DFT results

We ran r²SCAN with HSE06 band edges on a Ge vacancy in alpha-magnesium orthogermanate (at the chemical potential limit most favorable to the defect) (remark: further charges may be stable) and found that its formation energy in the +2 charge state with the Fermi level at the valence band maximum is 2.93 eV, its formation energy in the +1 charge state with the Fermi level at the valence band maximum is 4.06 eV, its formation energy in the 0 charge state with the Fermi level at the valence band maximum is 6.33 eV, its formation energy in the -1 charge state with the Fermi level at the valence band maximum is 9.50 eV, its formation energy in the -2 charge state with the Fermi level at the valence band maximum is 12.35 eV and its formation energy in the -3 charge state with the Fermi level at the valence band maximum is 15.96 eV.
We ran DFT-r2SCAN on the Cl–vacancy pair moving on the Te sublattice in zinc-blende ZnTe (q=+1) and found that its migration energy (Em) for three-dimensional transport is 1.96 eV.
We ran r²SCAN+rVV10 on a random alloy of Cd0.486Mg0.514Te (F-43m) and found that its mean first-shell distance R for Cd–Te pairs is 2.82 Å and its mean first-shell distance R for Mg–Te pairs is 2.79 Å.
When BiAuTe2 (Pnma) is calculated with r²SCAN+rVV10, the cell volume per atom is 32.5 Å^3/atom.